* O3* → O2* + O* on Ru(10-15) with 1.2 2,4-dimethylpentadienyl ligands per nm² preadsorbed, 1.69 nm² cell, dmpd: 2,4-dimethylpentadienyl: harmonic transition-state theory on optB88-vdW//rev-vdW-DF2 (remark: the same calculation in rev-vdW-DF2 missed its lab check on clean surfaces' barriers; no saddle was found on the path) log10 of the reaction probability per collision from the gas (300 °C, if the layer doesn't block it) 0.0
* O split-off from the MoO2(acac)2 adsorbate, leaving MoO(acac)2* and O*, on Mo(110) precoated with 24.0 B per square nanometre, 1.75 nm² cell, acac: acetylacetonate: harmonic transition-state theory on optB88-vdW//rev-vdW-DF2 (remark: the same calculation in rev-vdW-DF2 missed its lab check on clean surfaces' barriers; the barrier may be too high, as the path starts above the reactants' lowest state; the search may have missed a lower arrangement of the layer; may be too fast, as any rise to the separated fragments isn't counted) log10 of the reaction probability per collision from the gas (300 °C) 0.0